At the r²SCAN on HSE06 geometries level, a fluorine–chlorine defect pair (F_{O}–Cl_{O}) in baddeleyite (ZrO2) (charge -1, spin 1/2, on the O site with 3 Zr at a mean 2.09 Å and the O site with 3 Zr at a mean 2.09 Å, about C1 symmetry, nucleus: Zr with 6 O at 2.09 to 2.37 Å and 1 Cl at 2.49 Å, with the most spin) (remark: hardly checked against measurements for such a metal; this charge is never the stable one; the orbital term is left out, and may be large; the isotropic part lacks core polarization; in a test radical the isotropic part was over 25% off the all-electron value) shows an axial ⁹¹Zr hyperfine coupling b (A∥ = a + 2b) of -8.82 MHz.

According to DD-PBE0 on HSE06 geometries, a titanium–strontium defect pair (Ti_{Hf}–Sr_{Hf}) in HfZrO4 in Pc, no. 7 (polar orthorhombic phase, Hf and Zr in alternate (001) planes, charge -1, spin 1/2, about C1 symmetry, nucleus: Zr with 7 O at 2.02 to 2.30 Å, 3.97 Å from the atom with the most spin) (remark: this charge is never the stable one; the isotropic part lacks core polarization) has an axial ⁹¹Zr hyperfine coupling b (A∥ = a + 2b) of -5.42 MHz.